Q: What does PET-MAD-S 1.6 (machine-learned potential) give for BaBr₆LaNa (P3) (+0.5% biaxial strain in the (0001) plane)?
A: The atomic volume is 30.8 A^3/atom.